Within r2SCAN+rVV10, the reaction Si-O + HF → Si-F + H-O of one molecule with one Si-O bond in a-SiO₂ (1 OH per 6 Si, Si₃₆O₇₅H₆ supercell) (one site picked for a low-lying product, d(Si–O) = 1.62 Å, ∠Si–O–Si = 138°, attacked Si bound to 4 O, leaving O to 2 Si) (remark: the glass is a bond-switching model) is found to have a zero-point vibrational energy correction for the pre-reactive complex with respect to the separated molecule and glass of 0.07 eV, a zero-point energy correction to the transition-state energy relative to the free gas and the empty glass of -0.01 eV and a ΔE_ZPE for the reaction (starting from the free gas and the empty glass) of 0.09 eV.
Within r2SCAN+rVV10, the reaction Si-O + HF → Si-F + H-O of one molecule with one Si-O bond in non-crystalline Si₄O₅N₂ (scission of one 1.64 Å bond chosen for its low-lying transition state, with 3 O and 1 N around the attacked silicon and 2 Si subtending 125° at the leaving oxygen) (remark: a learned potential made the glass) is found to have a zero-point vibrational energy correction for the pre-reactive complex with respect to the separated molecule and glass of 0.07 eV.
Within r2SCAN+rVV10, the reaction Y-O + H2O → Y-OH + H-O of one molecule with one Y-O bond in non-crystalline Y₂O₃ (at one 2.27 Å bond picked for a low product and as typical, with the attacked Y bonded to 7 O, and the leaving O to 4 Y at angles of 93°, 123° and 133° to the bond) (remark: a learned potential made the glass; other bonds change too) is found to have a zero-point vibrational energy correction for the pre-reactive complex with respect to the separated molecule and glass of 0.07 eV.
The reaction Si-O + HF → Si-F + H-O of one molecule with one Si-O bond in glassy SiO₂ of low density (breaking one 1.61 Å bond, chosen for its low saddle-point energy, between an attacked Si with 4 O ligands and a leaving O linking 2 Si at an angle of 125°) was studied in r2SCAN+rVV10 (remark: the glass is a bond-switching model), where its zero-point vibrational energy correction for the pre-reactive complex with respect to the separated molecule and glass equals 0.07 eV and its ΔE_ZPE for the reaction (starting from the free gas and the empty glass) equals 0.10 eV.
The reaction Si-H + H2S → Si-SH + H2 of one molecule with one Si-H bond in hydrogenated amorphous silicon carbonitride (a-SiCN:H, 39 at.% H, Si₃₆N₂₂C₂₈H₅₄ cell) (scissile bond 1.5 Å, one site picked for a low-lying TS, Si reaction center bound to 2 H, 1 N and 1 C, departing H bound to 1 Si) was studied in r2SCAN+rVV10 (remark: the glass is a bond-switching model), where its zero-point vibrational energy correction for the pre-reactive complex with respect to the separated molecule and glass equals 0.04 eV, its zero-point energy correction to the transition-state energy relative to the free gas and the empty glass equals -0.01 eV and its ΔZPE of reaction (free gas + empty glass → reacted glass + gas-phase by-product) equals -0.10 eV.
The reaction Sc-O + H2O → Sc-OH + H-O of one molecule with one Sc-O bond in non-crystalline Sc₂O₃ (for one 2.14 Å Sc–O linkage taken as typical, its attacked Sc having 6 bonds to O and its outgoing O bridging 4 Sc at 97°, 98° and 118° to the linkage) was studied in r2SCAN+rVV10 (remark: a learned potential made the glass; other bonds change too), where its zero-point vibrational energy correction for the pre-reactive complex with respect to the separated molecule and glass equals 0.11 eV.
Within r2SCAN+rVV10, the reaction Si-O + H2 → Si-H + H-O of one molecule with one Si-O bond in amorphous carbon-doped silicon oxide (SiCOH) with a methyl/Si molar ratio of two thirds (represented by Si₂₇C₁₈O₄₅H₅₄) (scission of one 1.64 Å bond chosen for its low-lying transition state, with 3 O and 1 C around the attacked silicon and 2 Si subtending 127° at the leaving oxygen) (remark: the glass is a bond-switching model) is found to have a zero-point vibrational energy correction for the pre-reactive complex with respect to the separated molecule and glass of 0.07 eV, a zero-point energy correction to the transition-state energy relative to the free gas and the empty glass of 0.11 eV and a ΔE_ZPE for the reaction (starting from the free gas and the empty glass) of 0.23 eV.
Within r2SCAN+rVV10, the reaction Si-Si + NH3 → Si-NH2 + H-Si of one molecule with one Si-Si bond in non-crystalline SiC hydrogenated to 42 at.% H (cell formula Si₄₀C₄₄H₆₀) (one representative reaction site, Si(a)–Si(b) = 2.21 Å, attacked Si(a) bonded to 1 H, 2 C, 1 Si, leaving Si(b) bonded to 3 C, 1 Si, ∠Si(a)–Si(b)–X = 88°, 100°, 115°) (remark: the glass is a bond-switching model) is found to have a zero-point vibrational energy correction for the pre-reactive complex with respect to the separated molecule and glass of 0.07 eV.